Computed values

According to MVS, RhLiZnGa (space group Pm) (+1.5% uniaxial strain along [001]) has an average DOS within approximately ±0.2 eV of the Fermi level of 0.267 states/eV per atom.